Computed values

Within r²SCAN, a H interstitial in intermetallic CrCo6Be5 (space group Cmmm) is found to have a binding energy of one added H atom of -0.29 eV, a volume that one added H atom takes up of 2.3 Å³ and a change of the cell's net moment with one H atom added of 0.00 μB.
Gd2TiO5 (space group C2/c) was studied in HSE06, where its calculated least direct gap equals 4.64 eV, its density equals 7.12 g/cm³ and its energy above competing phases equals 109 meV/atom.
Within r2SCAN+rVV10, CsNbWO5F2 (space group Pmm2) is found to have an energy of formation of -2.8 eV per atom.
Within RPA, on RPBE's structures, the intermetallic URh6Sn (001) surface (space group P4/mmm) is found to have an adsorption energy of CO in the RPA of -1.48 eV.
Hf3Ge7TcSiF32 (space group Pm) was studied in HSE06, where its calculated band gap equals 4.3 eV.
barium terbium oxide (Ba3Tb2O6) (space group P4_2/mnm) was studied in r²SCAN, where its volume equals 19 Å³ per atom.
Within r2SCAN+rVV10, the NaTiSiSb (001) surface (space group P4/nmm) is found to have a surface energy of 0.2 J/m².
Within r²SCAN, RaAl3Si (space group P4/nmm) is found to have an energy of formation of -0.2 eV per atom.